Simulation summary

Task: estimate the r2SCAN meta-GGA result for Pb₂Te₂O₇ (space group Cm, #8).
Answer: mean electron effective mass 0.86 m_e

Task: estimate the r2SCAN+rVV10 result for β-PtI2 (space group P21/c).
Answer: mean electron effective mass 0.69 m_e

Task: estimate the r2SCAN+rVV10 result for LiPaSb₂S₆ (space group R3, #146).
Answer: mean electron effective mass 22.00 m_e

Task: estimate the r2SCAN+rVV10 result for LuBiSe₃ (lutetium bismuth selenide) (space group R3m, #160).
Answer: mean electron effective mass 0.35 m_e

Q: What does r2SCAN meta-GGA give for La₂MgRuO₆ (lanthanum magnesium ruthenium oxide) (space group R-3, #148)?
A: The mean electron effective mass is 3.80 m_e.

Q: What does r2SCAN+rVV10 give for C₂₀H₁₈N₄O₁₂S₂ (space group P-1, #2)?
A: The mean electron effective mass is 4.40 m_e.

Q: What does r2SCAN meta-GGA give for K₂Ga₄O₇ (potassium gallium oxide) (space group P-31m, #162)?
A: The mean electron effective mass is 0.33 m_e.

Task: estimate the r2SCAN+rVV10 result for KIBrF (space group R3m, #160).
Answer: mean electron effective mass 0.67 m_e

Q: What does r2SCAN+rVV10 give for B4O5F2 (space group C2/m)?
A: The mean electron effective mass is 1.00 m_e.

Task: estimate the r2SCAN meta-GGA result for NaZnSc(SO₄)₃ (space group R3c, #161).
Answer: mean electron effective mass 39.00 m_e

Task: estimate the r2SCAN meta-GGA result for AcReO₄F₂ (space group P1, #1).
Answer: mean electron effective mass 6.20 m_e

Task: estimate the r2SCAN+rVV10 result for tellurium dioxide (TeO₂) (space group Pnma, #62).
Answer: mean electron effective mass 0.42 m_e